ordered Hf₀.₁₂₅Ti₀.₈₇₅Si (Pmmm, orthorhombic), -1.6% uniaxial deformation along [010]
functional: PBEsol
longest distance from Si to its first shell of neighbours: 2.912 Å
mean transverse strain: 0.650 %

SnSiO4 (C2), -2% uniaxial strain along [100]
functional: PBE
longest distance from Si to its first shell of neighbours: 1.642 Å
mean transverse strain: 0.146 %

Mg₂GeSiN₄ (P2₁, monoclinic), +1% isotropic strain within the (010) plane
functional: PBEsol
longest distance from Si to its first shell of neighbours: 1.776 Å
strain normal to the (010) plane: -0.648 %

GaGeSiO₆ (P2, monoclinic), -0.75% isotropic strain within the (010) plane
functional: LDA
longest distance from Si to its first shell of neighbours: 1.612 Å
strain normal to the (010) plane: 1.073 %

TiTaSi4 (F222)
functional: r2SCAN
longest distance from Si to its first shell of neighbours: 3.254 Å

Co₂Ni₂GeSi₃ (Pm, monoclinic), -1% uniaxial deformation along [001]
functional: PBEsol
longest distance from Si to its first shell of neighbours: 2.676 Å
mean transverse strain: 0.380 %

HfSi₃O₈ (Fmm2, orthorhombic), at 6 gigapascals
functional: PBEsol
longest distance from Si to its first shell of neighbours: 1.606 Å
change in volume: -5.464 %

titanium orthosilicate (Cmmm, orthorhombic), +1.5% isotropic strain within the (001) plane
functional: LDA
longest distance from Si to its first shell of neighbours: 1.826 Å
strain normal to the (001) plane: -0.820 %

TiNiSi₄ (F222, orthorhombic), at 20 gigapascals
functional: PBEsol
longest distance from Si to its first shell of neighbours: 2.571 Å
change in volume: -10.27 %

Hf6CoNi3Si6 (Cm), -0.75% biaxial strain in the (001) plane
functional: PBEsol
longest distance from Si to its first shell of neighbours: 2.870 Å
strain normal to the (001) plane: 0.530 %

TiNbGeSi3 (C2), -1% uniaxial strain along [100]
functional: PBEsol
longest distance from Si to its first shell of neighbours: 3.279 Å
mean transverse strain: 0.163 %

W₂MoSi₆ (C222, orthorhombic), +2.4% uniaxial deformation along [100]
functional: PBE
longest distance from Si to its first shell of neighbours: 2.739 Å
mean transverse strain: -0.431 %